Computed values

According to r2SCAN-D4//PBE0-D3(BJ), the gas-phase reaction Al(CH3CH(CH3)O)(N(CH3)2)2 → Al(N(CH3)2)2(CH3CHO) + CH3 (remark: not checked against measurements) has a reaction enthalpy at 298 K of 319.3 kJ/mol.
According to rev-vdW-DF2, the reaction CH2NCH2* → CH2N* + CH2* on Si-terminated PtSi(011) (axes b < a < c) (remark: not checked against measurements) has a reaction energy (each species adsorbed separately) of 0.06 eV.
According to r2SCAN, an O atom (bonded to 4 In; 2.71 Å from the defect) at an O vacancy (charge 0; the missing O was bonded to 4 In; nearest metals In at 1.6 Å, In at 1.8 Å, In at 2.4 Å, In at 2.5 Å and In at 3.7 Å) in amorphous form of In$_{2}$O$_{3}$ (remark: such values missed their lab check; a learned potential made the glass) has a quadrupole coupling C_Q of ¹⁷O of 2.98 MHz and a field-gradient asymmetry η of 0.53.
According to BEEF-vdW on rev-vdW-DF2 geometries, an ordered monolayer of the phosphonic acid C12H24F3O3P (R-PO(OH)2 → RPO3H* + ½ H2, R = 12,12,12-trifluorododecyl) on bare (0001)-oriented ruthenium surface (remark: this kind of calculation missed its lab check) has a packing density with the lowest energy per molecule (out of 3.17, 3.97 and 4.54) of 3.17 molecules/nm².
According to RPBE + transition-state theory with r2SCAN vibrations, interstitial Lu in Al3Lu [Pm-3m] (remark: the same calculation in r2SCAN missed its lab check on diffusion in compounds; its lowest form is Lu on Al's site plus Al interstitial; a lower path may exist) has a log10 of the defect's own diffusion coefficient in cm²/s at 300 °C of -7.9.
According to CCSD(T)//ωB97X-D3(BJ), the gas-phase dissociative ionization e⁻ + P(SH)3 → P(SH)2 + SH⁺ + 2 e⁻ (remark: not checked against measurements) has a thermochemical threshold energy at 0 K of 12.91 eV.
At the optB88-vdW//r2SCAN+rVV10 level, MoOCl4 adsorbed on a full inhibitor layer of 3-hexyne (bound by hexyne → C6H9* + ½ H2; 3.3 per nm²) on Mo (110), bare (in-plane cell area 1.54 nm²) (remark: not checked against measurements; the adsorbed precursor is ionized, so this holds only at about one per cell) shows a molecular adsorption energy (negative if bound) of -1.81 eV.
At the B2GP-PLYP-D3(BJ)//ωB97X-D3(BJ) level, the gas-phase dissociative ionization e⁻ + Ti(OMe) → Ti⁺ + OCH3 + 2 e⁻ (remark: not checked against measurements; a ground state's spin is unsure) shows a thermochemical threshold energy at 0 K of 10.66 eV.
At the ωB97X-D3(BJ) level, the gas-phase abstraction TaBr5 + H → TaBr4 + HBr shows a Hirshfeld charge on the Ta in the first product of 0.42 e, a H-Br distance (new bond in the second product) of 1.42 Å and a H-Br Mayer bond order (new bond in the second product) of 0.99.
According to rev-vdW-DF2, dissociation of adsorbed SiHCl$_{2}$ into SiHCl* and Cl* on Si-terminated Mo$_{3}$Si(110) (remark: not checked against measurements) has a reaction energy (each species adsorbed separately) of -0.02 eV.
At the optB88-vdW//rev-vdW-DF2 level, adsorbed CH$_{2}$OH on Si-terminated Mo$_{5}$Si$_{3}$(110) (remark: the same calculation in rev-vdW-DF2 missed its lab check) shows a formation energy (against CH4(g), H2O(g) and H2(g)) of 0.82 eV.
At the r2SCAN + Landauer transport level, the Co-decorated Σ13 [001](510) symmetrical tilt boundary in fcc copper (replacing Cu, 3.07 solute atoms per nm²) (remark: this method missed its lab check on pure metals' clean boundaries; the functionals differ widely on the added resistance; what a magnetic solute adds depends strongly on the functional; may not be converged) shows a specific resistance added to the clean boundary's of 0.022 fΩ m², a specific resistance of 0.134 fΩ m², a mean electron reflection probability of 13.2 % and a Landauer conductance per area of 0.9806 ×10¹⁵ S/m².